F solute at the Σ13 (431)/[-111] symmetrical tilt grain boundary of fcc Cu, one solute atom per 0.98 nm² / PBEsol (remark: the same calculation in r2SCAN missed its lab check) / segregation energy from a substitutional site in bulk Cu (negative if bound) (most stable site): -1.27 eV